HfO2 with a four-coordinated vacancy next to strontium under Δμ(O) = −2 eV conditions was studied in VASP (PBEsol, Makov-Payne) (remark: Fermi level 2 eV below the conduction edge), where its ΔE_f equals 3.45 eV.